Computed values

Task: estimate the B3LYP-D4/C-PCM result for intermediate IM1 of aqueous-phase Si–N cleavage by HF in the Si3N4 model cluster Si(NHSiH3)(OH)2-NHSiH3 (3 further explicit waters, etchant at 1 mol/L, associative path; at this point: adduct).
Answer: Si-N distance (bond to the leaving group) 1.723 Å, Si-F distance (new bond) 1.718 Å and angle between the new bond and the bond to the leaving group 92 degrees